Formula  Space group  Case  Method  Remark  Result
HfO2  Pca21  Sc on Hf's site next to Ta on Hf's site, charge +1, spin 1/2, about C1 symmetry, nucleus: Sc with 7 O at 2.10 to 2.30 Å, part of the defect, 2.15 Å from the atom with the most spin  DD-PBE0 on HSE06 geometries  the electron may be partly the host's own  Voronoi atomic spin population ρ -0.011 electrons
vanadium adatom on gold (111)  -  -  r2SCAN+rVV10  this method missed its lab check on metal adatoms  adsorption energy referenced to the isolated gas-phase atom (negative if bound) -3.137 eV
Al2SbAs  P-4m2  Gd incorporated on the Al sublattice, alloy with ordered site occupancies  HSE06  -  stable dopant charge state q (the only one) 0.00 e
α-Al2O3  -  O-site vacancy paired with Y incorporated on the Al sublattice, charge -1, spin 1/2, about C1 symmetry, nucleus: Al with 5 O at 1.87 to 2.05 Å, 3.03 Å from the atom with the most spin  DD-PBE0 on HSE06 geometries  -  ²⁷Al CQ -5.31 MHz; Voronoi atomic spin population ρ -0.018 electrons